According to DD-RSH-CAM, Sc on Ti's site in rutile TiO2 (P42/mnm) has an off-centre displacement of the Sc atom at charge +1 of 0.15 Å.